Calculations on MoOCl4 adsorbed on a full inhibitor layer of butylphosphonic acid (bound by BuPO3H2 + OH* → PC4H10O3* + H2O; 3.4 per nm²), less one molecule per cell, on a-SiO₂ slab with 4.1 surface OH per nm² (1.45 nm² cell) with rev-vdW-DF2//r2SCAN+rVV10 (remark: not checked against measurements; one patch of a glass that a learned potential made; the slab has a lower form) yield a non-dissociative adsorption energy (negative if bound) of -1.22 eV.
Calculations on MoO2Cl2 adsorbed on a full inhibitor layer of thiophene (bound by thiophene → C4H3S* + ½ H2; 3.9 per nm²) on clean TiN(100) (1.78 nm² cell) with optB88-vdW//r2SCAN+rVV10 (remark: not checked against measurements; its electronic state is in doubt) yield a non-dissociative adsorption energy (negative if bound) of -1.60 eV.
With r2SCAN+rVV10, we obtain for (cyclopentadienyl)tris(dimethylamido)hafnium adsorbed on a full inhibitor layer of butylamine (bound by BuNH2 + OH* → C4H10N* + H2O; 4.2 per nm²), less one molecule per cell, on a-HfO₂ slab with 6.7 surface OH per nm² (1.19 nm² cell) (remark: not checked against measurements; one patch of a glass that a learned potential made) a non-dissociative adsorption energy (negative if bound) of -0.81 eV.
With optB88-vdW//r2SCAN+rVV10, we obtain for (1,3-cyclohexadiene)(p-cymene)ruthenium adsorbed on a full inhibitor layer of acetic acid (bound by AcOH → C2H3O2* + ½ H2; 7.6 per nm²), less one molecule per cell, on bare Ru(0001) (1.57 nm² cell) (remark: not checked against measurements) a non-dissociative adsorption energy (negative if bound) of -0.73 eV.
Calculations on MoOF4 adsorbed on a full inhibitor layer of aniline (bound by aniline → C6H6N* + ½ H2; 2.0 per nm²), less one molecule per cell, on W(110) (clean surface) (1.48 nm² cell) with optB88-vdW//r2SCAN+rVV10 (remark: not checked against measurements) yield a non-dissociative adsorption energy (negative if bound) of -4.22 eV.
With HSE06-D3(BJ)//r2SCAN+rVV10, we obtain for MoO2Br2 adsorbed on amorphous Si₃N₄ with 4.3×10¹⁴ cm⁻² NH₂ and 4.3×10¹⁴ cm⁻² NH (1.16 nm² cell) (remark: not checked against measurements; one patch of a glass that a learned potential made; the slab has a lower form) a non-dissociative adsorption energy (negative if bound) of -1.79 eV.
Calculations on MoCl5 adsorbed on a full inhibitor layer of aniline (bound by aniline → C6H6N* + ½ H2; 2.6 per nm²) on bare Mo(110) (1.54 nm² cell) with rev-vdW-DF2//r2SCAN+rVV10 (remark: not checked against measurements; the adsorbed precursor is ionized, so this holds only at about one per cell) yield a non-dissociative adsorption energy (negative if bound) of -1.84 eV.
With rev-vdW-DF2//r2SCAN+rVV10, we obtain for MoCl5 adsorbed on a full inhibitor layer of methanesulfonic acid (bound by MeSO3H + OH* → CH3SO3* + H2O; 3.6 per nm²), less one molecule per cell, on a-Al₂O₃ slab with 7.2 surface OH per nm² (1.11 nm² cell) (remark: not checked against measurements; includes a rearrangement of the surface; one patch of a glass that a learned potential made; the adsorbed precursor has a lower state, perhaps behind a barrier; the slab has a lower form) a non-dissociative adsorption energy (negative if bound) of -0.91 eV.